DFT (r2SCAN) gives Ni$_5$ZnS in P4/mmm an atomic volume of 11 A^3/atom. DFT (r2SCAN) predicts that Ti4NbAu3 in P4/mmm has an elastic shear modulus of 37.4 GPa, a Young's modulus of 103 GPa, a negative ratio of transverse to axial strain of 0.38, a density ρ of 10.6 g/cm3, a bulk modulus B of 142 GPa and a universal anisotropy index A^U of 2.1.